Calculated properties

α-aluminum(III) oxide [R$\bar{3}$c], Zn replacing Al next to Zr replacing Al, charge +1, spin 1/2, about C1 symmetry, nucleus: O with 4 Al at 1.88 to 2.04 Å, 2.42 Å from the atom with the most spin; hybrid DFT (HSE06); l = 1 component of the spin population in the atom's PAW sphere: 0.167 electrons